Calculations on Mo at the Σ3 (111)[1-10] STGB of W (bcc) (substitutional solute on the W site, 1.44 atoms nm⁻²) with PBEsol + Landauer transport (remark: the same calculation in r2SCAN missed its lab check on pure metals' clean boundaries; may not be converged) yield an increase in resistance-area product over the clean boundary of 0.010 fΩ m², an AR of 1.42 fΩ m², a mean electron reflectance of 56.8 % and a Landauer–Büttiker conductance per unit area of 0.4011 ×10¹⁵ S/m².